DFT results

| Crystal | Space group | Case | Method | Remark | Result |
|---|---|---|---|---|---|
| In4PAsSb2 | I-4 | +0.75% biaxial strain in the (001) plane | PET-OMat-S (machine-learned potential) | - | energy relative to the unstrained cell 0.674 meV/atom; mean in-plane stress, positive in tension 0.451 GPa |
| intermetallic Ni₃Sn₂Bi₂ | No. 8 | -1% (010) biaxial strain | LDA | - | energy relative to the unstrained cell 1.675 meV/atom; mean in-plane stress, positive in tension -1.590 GPa |
| Ti₂Si₃C₅ | No. 156 | under uniaxial strain of -1% in the [0001] direction | HSE06 | doubtful: it includes the strain energy of another functional's geometry | energy relative to the unstrained cell 0.899 meV/atom |
| C | Fd-3m | +2% biaxial strain in the (001) plane, other dimensions held | CHGNet 0.3.0 (machine-learned potential) | - | energy relative to the unstrained cell 14.38 meV/atom; mean in-plane stress, positive in tension 19.21 GPa |
| hcp Ru | P63/mmc | -0.5% biaxial strain in the (0001) plane | EAM (force field) | - | energy relative to the unstrained cell 1.458 meV/atom; mean in-plane stress, positive in tension -3.588 GPa |
| GdN | Fm-3m | +1% biaxial strain in the (110) plane | PET-OMat-S (machine-learned potential) | - | energy relative to the unstrained cell 2.874 meV/atom; mean in-plane stress, positive in tension 2.960 GPa |
| intermetallic MgLi₂ | No. 227 | +1% (001) biaxial strain | MEAM (force field) | - | energy relative to the unstrained cell 0.299 meV/atom; mean in-plane stress, positive in tension 0.231 GPa |
| t-tellurium | - | under uniaxial strain of +1% in the [11̄00] direction | PBE+D3(BJ) | - | energy relative to the unstrained cell 0.290 meV/atom; uniaxial stress, positive in tension 0.299 GPa |
| h-boron nitride | - | -1.5% (0001) biaxial strain | r2SCAN+rVV10 | - | energy relative to the unstrained cell 15.02 meV/atom; mean in-plane stress, positive in tension -18.31 GPa |
| Ga6AsSb5 | Cm | +2.25% shear strain between [001] and [010] | r2SCAN | - | energy relative to the unstrained cell 1.153 meV/atom; shear stress 0.587 GPa |
| zinc blende Si₀.₅Ge₀.₅ | - | [110], [001] shear strain component = +3.6% | TPSS | - | energy relative to the unstrained cell 6.082 meV/atom; shear stress 2.477 GPa |
| intermetallic LuIn₂Ga | No. 123 | under uniaxial strain of +1.6% in the [100] direction, other dimensions fixed | PBEsol | doubtful | energy relative to the unstrained cell 1.521 meV/atom |
| intermetallic TiTaNbCo₉ | No. 38 | under uniaxial strain of -3% in the [001] direction | PBE | - | energy relative to the unstrained cell 3.773 meV/atom; uniaxial stress, positive in tension -9.915 GPa |
| palladium nickel germanide PdNiGe₂ | No. 31 | under uniaxial strain of +3% in the [001] direction | MACE-MPA-0 (machine-learned potential) | - | energy relative to the unstrained cell 3.297 meV/atom; uniaxial stress, positive in tension 2.345 GPa |
| GeSi₂ | No. 164 | -2% (0001) biaxial strain | Tersoff (force field) | - | energy relative to the unstrained cell 11.01 meV/atom; mean in-plane stress, positive in tension -4.330 GPa |
| lithium gold germanide Li₂AuGe | No. 216 | under uniaxial strain of +1.6% in the [001] direction | PET-OMAD-S (machine-learned potential) | - | energy relative to the unstrained cell 0.300 meV/atom; uniaxial stress, positive in tension 0.392 GPa |